- HfSiO4 (I41/amd), Al on Si's site next to Si on Hf's site, charge -2, spin 1/2, about C1 symmetry, nucleus: Hf with 8 O at 2.07 to 2.25 Å, 3.15 Å from the atom with the most spin: r²SCAN on HSE06 geometries (remark: the isotropic part lacks core polarization) A_iso(¹⁷⁷Hf) 4.79 MHz, ¹⁷⁷Hf dipolar HFC A_dip (A∥ = A_iso + 2A_dip) 0.28 MHz
- an extra In atom in hydrogenated amorphous silicon carbonitride (SiCN:H) with 21% H, charge +3, mean over cells' lowest sites: r²SCAN (remark: this method missed its lab check; the glass is a bond-switching model; the guest binds to a flaw of the glass in some cells) shortest interatomic distance from In 2.43 Å
- the gas-phase protolysis Sn(CH3)2I2 + HI → Sn(CH3)I3 + CH4: transition-state theory with Eckart tunneling on PBE0-D3(BJ)//ωB97X-D3(BJ) (remark: the same calculation in ωB97M-V missed its lab check on rates) log10 of the bimolecular rate constant in cm³/(molecule·s) at 100 °C (high-pressure limit) -27.1, log10 of the bimolecular rate constant in cm³/(molecule·s) at 200 °C (high-pressure limit) -24.3, log10 of the bimolecular rate constant in cm³/(molecule·s) at 300 °C (high-pressure limit) -22.5, log10 of the bimolecular rate constant in cm³/(molecule·s) at 400 °C (high-pressure limit) -21.1
- H interstitial in amorphous In-Ga-Zn-O (In:Ga:Zn = 1:1:2), simulation cell of 162 atoms, sample ID 8: HISS + transition-state theory with r²SCAN prefactors (remark: a learned potential made the glass; the activation energy is too high, to judge by measurements) log10 of the defect diffusion coefficient in cm²/s for charge state +1 at 100 °C -16.8, log10 of the defect diffusion coefficient in cm²/s for charge state +1 at 400 °C -10.0
- Ag (Fm-3m), freestanding 0.71 nm (111) film, slab of 3 atomic layers, ordered N adlayer (6.9 atoms/nm²) on the top surface, 300 K, transport along [10-1]: RPBE on rescaled r²SCAN geometries (remark: not checked against measurements) ballistic conductance divided by width (Gb/W) 3.36 G₀/nm, Sharvin conductance per unit area 0.357 ×10¹⁵ S/m², ratio of ballistic conductance per cross-sectional area to that of the bulk 0.412, (σ/τ)/(σ/τ)_bulk at equal constant τ 0.233, fraction of the adsorbate-free film's ballistic conductance along the same lattice direction 0.395
- amorphous oxide with a metal composition of In:Ga:Zn = 3:2:1, O atom (bonded to 2 Ga and 1 Zn; 2.70 Å from the defect) at interstitial H (charge -1; as H on metal; nearest metals Ga at 1.7 Å, Ga at 1.9 Å, Ga at 2.8 Å, Ga at 2.9 Å and In at 3.3 Å): r²SCAN (remark: such values missed their lab check; a learned potential made the glass; usually not the lowest form at this charge) ¹⁷O quadrupole coupling constant (C_Q) 5.60 MHz, quadrupolar asymmetry parameter ηQ 0.19
- MoO2(acac)2 adsorbed on Mo(110) precovered with 4.6 NH per nm², 1.75 nm² cell, acac: acetylacetonate: RPBE//rev-vdW-DF2 (remark: the same calculation in rev-vdW-DF2 missed its lab check on clean surfaces) E_ads (negative if bound) -1.93 eV
- V_O–H complex near the Si(001)/HfSiO4 interface, in amorphous HfSiO4, 0.4 Å from interface 1, where the upper (001) face of Si meets HfSiO4: HSE (remark: one site in one model; not checked against measurements) passivation energy relative to H2 molecules (negative if exothermic) with the Fermi level at Si midgap -0.32 eV
- Pd2Si (P-62m), Cl trapped at a vacancy of Pd, the lowest of the inequivalent Pd sites, Cl next to 6 Pd and 5 Si, host Si displaced off the lattice sites, including the vacancy's formation, Cl taken from HCl with release of H2, removed Pd referred to the pure element: r²SCAN (remark: not checked against measurements) solution energy E_sol excluding zero-point energy 3.35 eV, solution energy E_sol including zero-point energy 3.33 eV
- OH/H-terminated Si(100)-(2×1) (one of each per dimer, all OH on the same side of the dimer row), F atom (in a molecule with no bond to the surface; bonded to Cl; accepting an H bond from O; one of 2 alike) of intact adsorbed ClF3, adsorption density 0.85 nm⁻²: PBEsol ΔSCF on r²SCAN+rVV10 geometries (remark: the surface is metastable, as it has a lower form; at best metastable, as a reacted form is lower; less sure, as electrons probably drifted into a level that the hole pulls down) BE(F 1s) relative to E_vac of the surface prior to adsorption (single-line experimental calibration) 688.74 eV
- zinc-blende ZnS (F-43m), Cd on Zn's site, with the pure elements as reservoirs: HSE (remark: not checked against measurements) E_form (EF at midgap) 0.65 eV, defect charge state q (EF at midgap) 0.00 e, formation energy E_f of the defect with charge 0 for a Fermi level at the top of the valence band 0.65 eV
- bare Co(0001), C atom (bonded to H and 2 C, and to Co of the surface) of intact adsorbed MgCp2, coverage 1.19 per nm²: PBEsol ΔSCF on r²SCAN+rVV10 geometries (remark: not checked against measurements; partly dissociated, with a bond stretched by over 18%; at best metastable, as a reacted form is lower) core-level C 1s binding-energy shift (relative to C bonded to H, 2 C and Mg in gaseous MgCp2, after adding the adsorbate-free surface's work function) -0.45 eV
- wurtzite GaN co-doped with Zn (25% of cation sites) and Ge (25% of cation sites), fully relaxed, single Ga24Zn12Ge12N48 SQS: DFT-LDA (remark: not checked against measurements) clamped static relative permittivity perpendicular to the c axis 10.75, εzz (static, z ∥ c) at constant strain 11.63
- fluorinated (001) surface of monoclinic HfO2 with a bridging F coverage of 7.6 nm⁻², C atom (bonded to O and 2 C; one of 2 alike) of intact adsorbed acetylacetone (enol), adsorption density 0.95 nm⁻²: r²SCAN ΔSCF on r²SCAN+rVV10 geometries (remark: not checked against measurements; one of several forms of this termination; the surface is metastable, as it has a lower form) initial-state part of the C 1s shift (relative to C bonded to O and 2 C in gaseous Hacac, C-O 1.25 Å, C-C 1.43 to 1.50 Å) 1.81 eV
- BiSbTe3 (P2/m), Pd at the Sb position, ordered alloy: DD-RSH-CAM (remark: a charge may not be stable; a further charge may be stable; this method missed its lab check) minimum stable charge state -3 e
- hydroxylated rutile-phase SnO2(110) with 4.7 on-top OH and 4.7 bridging OH per square nanometre, C atom (in C2H5Zn; bonded to 3 H and C) of the adsorbed product of the step O-H* + ZnEt2 → O-ZnEt* + C2H6, adsorption density 0.78 nm⁻²: r²SCAN+rVV10 (remark: the product may have lower forms) shortest C-H bond distance 1.09 Å, length of the longest carbon–hydrogen bond 1.10 Å, bond distance R(C–C) 1.53 Å, z coordinate relative to the highest non-hydrogen atom of the slab without adsorbate 2.3 Å
- polar orthorhombic (Pca21) HfO2 with Mg on 6.25% of the cation sites and Nb on 12.5% of the cation sites, σ = 0, one Hf26Nb4Mg2O64 SQS supercell, coherent polarization reversal with polar/spacer layer exchange: HSE06 on r²SCAN+rVV10 geometries calculated VBM–CBM gap (at the transition state) 4.85 eV
- bare α-quartz SiO2(0001), closed by siloxane bridges, one impact of a neutral 25 eV Ar atom, incident along the normal, on a line that passes 1.66 Å from O at the top and 1.59 Å from O 0.2 Å below the top, slab at 0 K, at the moment of the greatest force on the projectile: r²SCAN (remark: not checked against measurements; one trajectory, not a mean) potential energy relative to the slab at rest and the projectile at infinity 7.48 eV
- bare α-Al2O3(0001), O atom (bonded to C; one of 3 alike) of intact adsorbed dicobalt hexacarbonyl tert-butylacetylene, coverage 0.73 per nm²: r²SCAN on r²SCAN+rVV10 geometries (remark: a bond of the surface opens; less sure, as electrons probably drifted into a level that the hole pulls down) Bader charge of O with the core hole (hole charge included) -0.68 e, core-hole-induced increase in the adsorbate's Bader electron count (overestimates CT) 0.18
- monoclinic ZrO2 (P21/c), Hf on Zr's site next to Ta on Zr's site, charge 0, spin 1/2, about C1 symmetry, nucleus: O with 1 Ta at 2.12 Å, 1 Hf at 2.16 Å and 2 Zr at 2.26 to 2.28 Å, 2.12 Å from the atom with the most spin: HSE ¹⁷O A_iso 1.53 MHz, anisotropic ¹⁷O hyperfine coupling constant b (A∥ = a + 2b) -2.85 MHz, ¹⁷O quadrupolar coupling constant CQ 1.15 MHz, electric field gradient asymmetry parameter 0.81, atomic spin population (Voronoi partitioning) 0.030 electrons, site-projected net spin of p character (PAW sphere) 0.003 electrons
- O-site F dopant in a-InGaZnO4, oxygen position formerly bound to gallium (1.84 Å), zinc (1.96 Å) and indium (2.19 Å): HSE (remark: a learned potential made the glass; not checked against measurements; one site in one model) Fermi level, counted upwards from the conduction band minimum, at which the ion takes two electrons and parts into a neutral O vacancy and a distant ion (charge +1) 0.80 eV
- amorphous In-Ga-O with In:Ga = 2:1, O atom (bonded to 2 In and 1 Ga; 3.94 Å from the defect) at an O vacancy holding one H (charge +1; as H on metal; the missing O was bonded to 4 In; nearest metals In at 2.1 Å, In at 2.1 Å, In at 2.4 Å, In at 2.5 Å and Ga at 3.4 Å): HSE06 on r²SCAN geometries (remark: such values missed their lab check; a learned potential made the glass) ¹⁷O quadrupole coupling constant (C_Q) 5.50 MHz
- amorphous oxide with a metal composition of In:Ga:Zn = 1:1:4, O atom (bonded to 1 Ga and 3 Zn; 2.94 Å from the defect) at an O vacancy with one H 2.1 Å away (charge -1; as H on metal; the missing O was bonded to 1 Ga and 2 Zn; the metals nearest to the vacant site are Ga at 1.5 Å, Zn at 1.6 Å, Zn at 1.9 Å, Ga at 3.3 Å and Zn at 3.4 Å): r²SCAN (remark: such values missed their lab check; a learned potential made the glass; it may ionize in a larger cell; metals trap two of the electrons, and in HSE06 such forms are almost never as stable as charge +1) ¹⁷O quadrupole coupling constant (C_Q) 2.65 MHz, quadrupolar asymmetry parameter ηQ 0.85
- antiferrodistortive SrTiO3, Cd at the Ti position, charge -1, spin 1/2, about C1 symmetry, nucleus: Ti with 6 O at 1.87 to 2.05 Å, 2.02 Å from the atom with the most spin: PBEsol on HSE06 geometries (remark: this charge is never the stable one; some of the distortion may be the host's own) isotropic part of the ⁴⁷Ti hyperfine tensor 3.27 MHz, ⁴⁷Ti anisotropic hyperfine coupling b (A∥ = a + 2b) 0.09 MHz, nuclear quadrupole coupling constant CQ of ⁴⁷Ti -25.3 MHz, atomic spin population (Voronoi partitioning) -0.017 electrons
- amorphous Ga-Zn oxide (Ga:Zn = 5:1), O atom (bonded to 3 Ga; 2.69 Å from the defect) at an O vacancy (charge +2; the missing O was bonded to 3 Ga; nearest metals Ga at 2.0 Å, Ga at 2.1 Å, Ga at 2.7 Å, Ga at 2.9 Å and Ga at 3.3 Å): HSE06 on r²SCAN geometries (remark: such values missed their lab check; a learned potential made the glass; includes a lasting rearrangement of the glass) ¹⁷O quadrupole coupling constant (C_Q) 6.01 MHz
- ZrO2(-111) (monoclinic, fluorinated surface, 18.0 F/nm²), reaction Zr* + 4 F* + 3 SiCl4(g) → Zr vacancy + ZrFCl3(g) + 3 SiFCl3(g) at a top Zr atom (originally bonded to 6 F; already out on the surface, 6.4 Å from its lattice site), restructured surface, 1.33 nm² supercell: RPBE//r²SCAN+rVV10 (remark: r2SCAN+rVV10 missed its lab check on which materials etch; the surface has many rebuilt forms, and lower ones may exist; the surface is metastable, as it has a lower form) ΔE_rxn per atom removed (overall reaction) 0.24 eV
- OH/H-terminated Ge(100)-(2×1) (one of each per dimer, all OH on the same side of the dimer row), Cl atom (in BCl2; bonded to B; one of 2 alike) of reacted BCl3 (split into BCl2HO (with OH from the slab, with no bond to the surface) and Cl (on Ge)), adsorption density 0.78 nm⁻²: r²SCAN ΔSCF on r²SCAN+rVV10 geometries (remark: not checked against measurements; other products may be lower) ΔBE(Cl 2p3/2) vs. Cl bonded to B in BCl3(g) -2.32 eV, Cl 2p3/2 BE shift, initial-state part (reference: Cl bonded to B in gas-phase BCl3) -1.22 eV, Cl 2p3/2 BE shift due to final-state effects, referenced to Cl bound to B in BCl3 vapor -1.10 eV
- Ti(N(CH3)2)3Cp adsorbed on N/Ti-terminated TiN(100): optB88-vdW//rev-vdW-DF2 (remark: the same calculation in rev-vdW-DF2 missed its lab check) ΔEf (reference: Ti(N(CH3)2)3Cp gas) -1.38 eV
- bare (001) surface of monoclinic WO3, etch step COF2(g) → COF (on 1 O) + F (on 1 W) (COF2 breaking its C-F bond), 1.08 nm² surface cell: transition-state theory on RPBE//r²SCAN+rVV10 (remark: not checked against measurements) log10 of the rate of passing over the activation barrier in s⁻¹ per available site, gas reactant at 1 Torr, 25 °C -23.2, log10 of the rate of passing over the activation barrier in s⁻¹ per available site, gas reactant at 1 Torr, 250 °C -13.1, log10 of the rate of passing over the activation barrier in s⁻¹ per available site, gas reactant at 1 Torr, 600 °C -7.6
- polar orthorhombic Hf0.5Zr0.5O2(111) thin film (space group Pca2_1) with platinum (111) top and bottom electrodes shorted together, 6 cation planes thick, ordered alloy, fcc Pt strained to fit the film, abrupt single-domain model, polarization counted from cubic fluorite, with Y in place of all the outermost cations and 1/2 O removed for each outermost cation at its top interface, polarized toward the top interface, at the interface that the polarization points away from: r²SCAN+rVV10 (remark: not checked against measurements; an electrode reconstructed) interfacial Zr–Pt contact density (Zr in the film, Pt in the electrode) 8.8 per nm², d_min(Zr_film–Pt_electrode) 3.15 Å, mean separation of film Zr and electrode Pt atoms in contact across the interface 3.37 Å
- gaseous MoO(OOH)F3: ωB97X-D3(BJ) dipole moment 2.25 D
- Mg3CdTe4 (P-43m), Pt at the Cd position, ordered alloy: HSE full width at half maximum of the emission band at 300 K for hole capture at charge -1 0.30 eV